DFT results

r²SCAN+rVV10 gives the ligand transfer F* + SiHCl(CH3)2 → Cl* + SiHF(CH3)2, which hands Cl to the added Zr atom (originally bonded to 6 F) on β-ZrF$_4$(100) with one extra ZrF$_4$ unit (surface area of 1.54 nm² per cell) a new Cl–Zr bond length in the product of 2.33 angstrom.